Computed values

polar orthorhombic Hf0.5Zr0.5O2 whose cation sites are 6.25% Y and 6.25% Sc, with 3.12% of the O sites vacant to compensate, fully relaxed at zero stress, one Hf14Zr14Y2Sc2O62 special quasirandom structure, uniform switching path that exchanges the polar and spacer layers | r2SCAN meta-GGA (remark: not checked against measurements; the polar phase is strongly distorted) | barrier height for polarization switching: 38.8 meV per formula unit | energy of the switched state referenced to the as-built state, dopants staying on the same sites: 33.2 meV per formula unit | switched charge density along c divided by two (P_s): 35.9 μC cm⁻²
gallium(III) arsenide in No. 216, Sn substituting for As at the (110) antiphase boundary, after shear displacement parallel to the boundary plane, starting from the ideal structure, defect charge q = -1 | PBEsol on rescaled r2SCAN geometries (VASP) (remark: not checked against measurements; the reference site may not be converged) | E_seg at the site nearest the fault plane, negative for binding: -0.458 eV